Computed values

Calculations on HfNi6Ge6 (P6/mmm) (-0.75% biaxial strain in the (0001) plane) with hybrid DFT (HSE06) yield a calculated band gap of 0.00 eV.